Q: What does transition-state theory on rev-vdW-DF2//r²SCAN+rVV10 give for the reaction C4H11OSi* + H2 → SiMe3(OMe) + H* at a full inhibitor layer of methoxytrimethylsilane (bound by SiMe3(OMe) → SiC4H11O* + ½ H2; 2.5 per nm²) on clean (0001) surface of ruthenium (1.57 nm² cell, gas at 10 Pa) (remark: r2SCAN+rVV10 missed its lab check on layers' densities and losses; a barrierless path may exist; a higher saddle may lie on the way; some of the layer's molecules broke further as it was packed)?
A: The log10 of the reverse rate constant in s⁻¹ (250 °C) is 5.6 and the log10 of the reaction probability per collision (250 °C) is -4.0.

Task: estimate the transition-state theory on r²SCAN+rVV10 result for the reaction [C6H6N]* + Si2Cl6 → Cl* + [C6H6N]Si(SiCl3)Cl2 at a full inhibitor layer of aniline (bound by aniline → C6H6N* + ½ H2; 4.5 per nm²) on pristine (100) surface of TiN (1.78 nm² cell, gas at 10 Pa) (remark: not checked against measurements; a higher saddle may lie on the way; its electronic state is in doubt; other bonds change too; with estimated vibrations).
Answer: log10 of the reverse rate constant in s⁻¹ (400 °C) -8.4

Q: What does transition-state theory on r²SCAN+rVV10 give for the reaction Hf(NMe2)4 → C8H23HfN4* + H* (by C-H scission; Hf(NMe2)4 = tetrakis(dimethylamido)hafnium) at a full inhibitor layer of aniline (bound by aniline → C6H6N* + ½ H2; 3.4 per nm²), less one molecule per cell, on clean tungsten-terminated WC(0001) (0.88 nm² cell, gas at 10 Pa) (remark: not checked against measurements; the layer has a lower form; with estimated vibrations)?
A: The log10 of the reverse rate constant in s⁻¹ (250 °C) is 8.7 and the log10 of the reaction probability per collision (250 °C) is -2.6.

Task: estimate the transition-state theory on optB88-vdW//r²SCAN+rVV10 result for the reaction C4H11OSi* → CH3* + C3H8OSi* at a full inhibitor layer of methoxytrimethylsilane (bound by SiMe3(OMe) → SiC4H11O* + ½ H2; 2.7 per nm²) on clean (110) surface of tungsten (1.48 nm² cell) (remark: r2SCAN+rVV10 missed its lab check on layers' densities and losses; other bonds change too; some of the layer's molecules broke further as it was packed; the products may lie far above their lowest places; with estimated vibrations).
Answer: log10 of the reverse rate constant in s⁻¹ (250 °C) -10.3

Task: estimate the transition-state theory on r²SCAN+rVV10 result for the reaction [C4H9S]* + Hf(NMe2)4 → NMe2* + [C4H9S]Hf(NMe2)3* (Hf(NMe2)4 = tetrakis(dimethylamido)hafnium) at a full inhibitor layer of butanethiol (bound by BuSH → C4H9S* + ½ H2; 5.9 per nm²) on clean (100) surface of copper (1.01 nm² cell, gas at 10 Pa) (remark: not checked against measurements; a higher saddle may lie on the way; a product has no bond to the surface, and might desorb; a surface atom is drawn up, over an unknown barrier; an inhibitor lifts off the surface, over an unknown barrier; from a constrained structure, not a true saddle; includes a rearrangement of the surface; the top may be a constrained point on the way into the layer; with estimated vibrations).
Answer: log10 of the reverse rate constant in s⁻¹ (250 °C) 8.1

Task: estimate the transition-state theory on rev-vdW-DF2//r²SCAN+rVV10 result for the reaction MoCl5 → MoCl4* + Cl* at a full inhibitor layer of aniline (bound by aniline + OH* → C6H6N* + H2O; 3.3 per nm²), less one molecule per cell, on hydroxylated h-La2O3(0001) with 10.0 OH nm⁻² (1.20 nm² cell, gas at 10 Pa) (remark: not checked against measurements; a product has no bond to the surface, and might desorb; a surface atom is drawn up, over an unknown barrier; from a constrained structure, not a true saddle; other bonds change too; the slab has a lower form; the surface has many forms, and lower ones may exist; with estimated vibrations).
Answer: log10 of the reverse rate constant in s⁻¹ (400 °C) 7.0

Q: What does transition-state theory on r²SCAN+rVV10 give for the reaction [C5H7O2]* + HfCpCl3 → Cl* + [C5H7O2]Hf(C5H5)Cl2* (HfCpCl3 = trichloro(cyclopentadienyl)hafnium) at a full inhibitor layer of acetylacetone (enol) (bound by Hacac + OH* → C5H7O2* + H2O; 3.3 per nm²) on amorphous HfO2 with 6.7 OH/nm² (1.19 nm² cell, gas at 10 Pa) (remark: not checked against measurements; from a constrained structure, not a true saddle; in the adsorbed product the ligand only bridges to the surface; one patch of a glass that a learned potential made; the true top may be higher; with estimated vibrations)?
A: The log10 of the reverse rate constant in s⁻¹ (250 °C) is 2.9.

Task: estimate the transition-state theory on optB88-vdW//r²SCAN+rVV10 result for the reaction Ru(C6H6)(chd) → C12H13Ru* + H* (by C-H scission; Ru(C6H6)(chd) = (benzene)(1,3-cyclohexadiene)ruthenium) on clean (001) surface of C54-TiSi2 (1.57 nm² cell, gas at 10 Pa) (remark: r2SCAN+rVV10 missed its lab check on sticking probabilities; a higher saddle may lie on the way; the slab has a lower form).
Answer: log10 of the reverse rate constant in s⁻¹ (250 °C) 9.3 and log10 of the reaction probability per collision (250 °C) 0.0

Q: What does transition-state theory on optB88-vdW//r²SCAN+rVV10 give for the reaction N-H* + HfCl4 → N-HfCl3* + HCl at a full inhibitor layer of (3-aminopropyl)triethoxysilane (bound by APTES → SiC9H22NO3* + H*; 1.7 per nm²) on amorphous Si3N4 with 4.3 NH2 and 4.3 NH per nm² (1.16 nm² cell, gas at 10 Pa) (remark: not checked against measurements; its edge-sharing tetrahedra may be unusually reactive; one patch of a glass that a learned potential made; other bonds change too; the reference layer relaxed to a lower form; the slab has a lower form; with estimated vibrations)?
A: The log10 of the reverse rate constant in s⁻¹ (250 °C) is 9.2, the Arrhenius activation energy of desorption of the gaseous product (250 °C) is 0.80 eV and the log10 of the rate constant of desorption of the gaseous product in s⁻¹ (250 °C) is 8.0.

Task: estimate the transition-state theory on rev-vdW-DF2//r²SCAN+rVV10 result for the reaction Ru(acac)3 → Ru(acac)2* + acac* (Ru(acac)3 = tris(acetylacetonato)ruthenium) on clean (111) surface of platinum (1.67 nm² cell, gas at 10 Pa) (remark: this method missed its lab check on sticking probabilities; a higher saddle may lie on the way; a structure isn't fully relaxed; its electronic state is in doubt; the saddle may be that of another motion).
Answer: log10 of the reverse rate constant in s⁻¹ (250 °C) 5.3

Q: What does transition-state theory on r²SCAN+rVV10 give for the reaction O-H* + Mo(MeCp)(CO)2(NO) → O-Mo(CO)2(NO)* + MeCpH (Mo(MeCp)(CO)2(NO) = dicarbonyl(methylcyclopentadienyl)(nitrosyl)molybdenum) at a full inhibitor layer of (dimethylamino)trimethylsilane (bound by SiMe3(NMe2) + H* → SiC3H9* + C2H7N; 2.8 per nm²), less one molecule per cell, on amorphous SiO2 with 4.1 OH/nm² (1.45 nm² cell, gas at 10 Pa) (remark: not checked against measurements; from a constrained structure, not a true saddle; includes a rearrangement of the surface; one patch of a glass that a learned potential made; the slab has a lower form; with estimated vibrations)?
A: The log10 of the reverse rate constant in s⁻¹ (250 °C) is 9.1.

Task: estimate the transition-state theory on r²SCAN+rVV10 result for the reaction C3H9OSi* + H2O → C3H10OSi + OH* at a full inhibitor layer of (dimethylamino)trimethylsilane (bound by SiMe3(NMe2) + H* → SiC3H9* + C2H7N; 2.5 per nm²) on non-crystalline RuO2 skin on Ru(0001) carrying 3.8 OH groups per nm² (native oxide of ruthenium, modelled) (1.57 nm² cell, gas at 10 Pa) (remark: this method missed its lab check on layers' densities and losses; a higher saddle may lie on the way; a structure isn't fully relaxed; its electronic state is in doubt; one patch of a glass that a learned potential made).
Answer: log10 of the reverse rate constant in s⁻¹ (250 °C) 12.3

Q: What does transition-state theory on optB88-vdW//r²SCAN+rVV10 give for the reaction MoH(MeCp)(CO)(NO)* + H2 → MoH2(CO)(NO)* + MeCpH on Si(100)-(2×1), with one H on each dimer atom, carrying the product of Mo(MeCp)(CO)2(NO) → Mo(MeCp)(CO)(NO)* + CO (1.18 nm² cell, gas at 10 Pa) (remark: not checked against measurements; a lower path may exist; other bonds change too)?
A: The log10 of the reverse rate constant in s⁻¹ (250 °C) is 12.5.

Task: estimate the transition-state theory on ωB97M-V//r²SCAN+rVV10 result for the reaction O-H* + Si3H8 → O-SiH2(SiH3)* + SiH4 on amorphous Al2O3 with 7.2 OH/nm² (1.11 nm² cell, gas at 10 Pa) (remark: r2SCAN+rVV10 missed its lab check on sticking probabilities; one patch of a glass that a learned potential made; other bonds change too; the slab has a lower form; with estimated vibrations).
Answer: log10 of the reverse rate constant in s⁻¹ (250 °C) -6.9 and log10 of the reaction probability per collision (250 °C) -8.3

Task: estimate the transition-state theory on optB88-vdW//r²SCAN+rVV10 result for the reaction C4H10O3P* → C4H10O2P* + O* at a full inhibitor layer of butylphosphonic acid (bound by BuPO3H2 → PC4H10O3* + ½ H2; 5.9 per nm²) on clean (110) surface of molybdenum (1.54 nm² cell) (remark: r2SCAN+rVV10 missed its lab check on layers' densities and losses; a structure isn't fully relaxed; other bonds change too; the products may lie far above their lowest places; with estimated vibrations).
Answer: log10 of the reverse rate constant in s⁻¹ (250 °C) 0.2

Q: What does transition-state theory on rev-vdW-DF2//r²SCAN+rVV10 give for the reaction HfCpCl3 → C5H4Cl3Hf* + H* (by C-H scission, on the surface's metal atoms; HfCpCl3 = trichloro(cyclopentadienyl)hafnium) on bare cubic TaN(100), distorted (1.54 nm² cell, gas at 10 Pa) (remark: this method missed its lab check on sticking probabilities; a structure isn't fully relaxed; its electronic state is in doubt; the ideal slab's distortion is peculiar to this cell; with estimated vibrations)?
A: The log10 of the reverse rate constant in s⁻¹ (250 °C) is -1.2 and the log10 of the reaction probability per collision (250 °C) is 0.0.